First-principles data

crystal & system & functional & remark & result \\
\hline
initially clean Al(110) after adsorption of 17.8 F atoms per nm² & reaction 1/2 F2(g) → F(surface), 0.90 nm² slab cell & r²SCAN+rVV10 & this method missed its lab check; a rebuilt layer, which a real surface needn't reach & mean energy of reaction for building up this coverage from zero -4.86 eV; mean reaction energy between 13.3 nm⁻² and this coverage -4.98 eV \\
initially clean Cu(100) after adsorption of 1.0 O atoms per nm² & reaction O(g) → O(surface), 1.01 nm² slab cell & r²SCAN+rVV10 & this method missed its lab check & mean energy of reaction for building up this coverage from zero -5.14 eV \\
initially bare NiSi(010), in the setting Pnma, whose b is the shortest axis, after adsorbing 14.2 F per nm² & reaction F(g) → F(surface), 1.13 nm² cell & r²SCAN+rVV10 & not checked against measurements; a rebuilt layer, which a real surface needn't reach; the starting surface has a lower form & mean energy of reaction for building up this coverage from zero -5.11 eV \\
hydroxylated monoclinic HfO2(-111), with 2.3 terminal OH and 2.3 bridging OH per nm², after adsorbing 0.8 HF per nm² & reaction HF(g) → HF(surface, split or whole), 1.31 nm² cell & HSE06//r²SCAN+rVV10 & not checked against measurements & mean energy of reaction for building up this coverage from zero -1.80 eV \\
initially clean anatase TiO$_2$(101) after substitution of 5.2 O atoms per nm², each by 2 F & reaction O(surface) + 2 HF(g) → 2 F(surface) + H2O(g), 1.16 nm² slab cell & RPBE//r²SCAN+rVV10 & not checked against measurements & mean energy of reaction for building up this coverage from zero -1.05 eV; mean reaction energy between 3.4 nm⁻² and this coverage -1.04 eV \\
restructured amorphous Si$_3$N$_4$ surface bearing NH$_2$ and NH following exchange of 3.4 NH$_2$ per nm² for chlorine & reaction NH2(surface) + HCl(g) → Cl(surface) + NH3(g), 1.16 nm² slab cell & HSE06//r²SCAN+rVV10 & not checked against measurements; a rebuilt layer, which a real surface needn't reach; its edge-sharing tetrahedra may be unusually reactive; one patch of a glass that a learned potential made & mean energy of reaction for building up this coverage from zero -0.36 eV; mean reaction energy between 2.6 nm⁻² and this coverage -0.18 eV \\
initially clean Ni(111) after adsorption of 1.6 S atoms per nm² & reaction S(g) → S(surface), 0.62 nm² slab cell & r²SCAN+rVV10 & this method missed its lab check; its electronic state is in doubt & mean energy of reaction for building up this coverage from zero -5.27 eV \\
initially clean Rh(100) after adsorption of 0.9 O atoms per nm² & reaction O(g) → O(surface), 1.15 nm² slab cell & RPBE//r²SCAN+rVV10 & r2SCAN+rVV10 missed its lab check & mean energy of reaction for building up this coverage from zero -4.59 eV \\
initially clean Ir(111) after adsorption of 15.7 F atoms per nm² & reaction HF(g) → F(surface) + 1/2 H2(g), 0.76 nm² slab cell & rev-vdW-DF2//r²SCAN+rVV10 & r2SCAN+rVV10 missed its lab check & mean energy of reaction for building up this coverage from zero 0.31 eV \\
(0001) surface of GaN, three quarters of its topmost gallium atoms capped by OH and the remainder by H$_2$O, after exchanging 8.6 OH per square nanometer for chlorine & reaction OH(surface) + HCl(g) → Cl(surface) + H2O(g), 1.05 nm² slab cell & rev-vdW-DF2//r²SCAN+rVV10 & not checked against measurements; a rebuilt layer, which a real surface needn't reach; the polar slab has an unscreened field; the starting surface has a lower form & mean energy of reaction for building up this coverage from zero -0.25 eV; mean reaction energy between 5.7 nm⁻² and this coverage 0.10 eV \\
F-substituted bixbyite In$_2$O$_3$(111) (initially bare, 10.1 O nm⁻² replaced, 2 F for each) & reaction O(surface) + F2(g) → 2 F(surface) + 1/2 O2(g), 1.78 nm² slab cell & RPBE//r²SCAN+rVV10 & not checked against measurements; a rebuilt layer, which a real surface needn't reach & mean energy of reaction for building up this coverage from zero -3.87 eV \\
Cl adsorbed on clean TiN(100), coverage 16.8 nm⁻² & reaction HCl(g) → Cl(surface) + 1/2 H2(g), 0.71 nm² slab cell & RPBE//r²SCAN+rVV10 & not checked against measurements; a rebuilt layer, which a real surface needn't reach; the slab may be too thin & mean energy of reaction for building up this coverage from zero -0.36 eV \\
α-quartz SiO$_2$(0001) terminated by 9.7 geminal silanols per nm², after OH → F exchange of 6.3 per nm² & reaction OH(surface) + 1/2 F2(g) → F(surface) + 1/2 O2(g) + 1/2 H2(g), 1.44 nm² slab cell & rev-vdW-DF2//r²SCAN+rVV10 & not checked against measurements & mean energy of reaction for building up this coverage from zero -0.45 eV \\
1L-MoS$_2$ after S → F exchange of 1.4 S per nm² & reaction S(surface) + HF(g) + 1/2 H2(g) → F(surface) + H2S(g), 1.40 nm² slab cell & HSE06//r²SCAN+rVV10 & not checked against measurements & mean energy of reaction for building up this coverage from zero 2.21 eV \\
initially bare Si0.5Ge0.5(100), with buckled dimers (p(2×2)), after adsorbing 1.6 F per nm² & reaction HF(g) → F(surface) + 1/2 H2(g), 1.23 nm² slab cell & rev-vdW-DF2//r²SCAN+rVV10 & r2SCAN+rVV10 missed its lab check on metals; one random arrangement of the alloy & mean energy of reaction for building up this coverage from zero -1.62 eV \\
initially bare Mo(100), after adsorbing 7.6 Cl per nm² & reaction HCl(g) → Cl(surface) + 1/2 H2(g), 0.79 nm² cell & r²SCAN+rVV10 & this method missed its lab check; r2SCAN+rVV10's magnetism here may be an artefact & mean energy of reaction for building up this coverage from zero -2.32 eV \\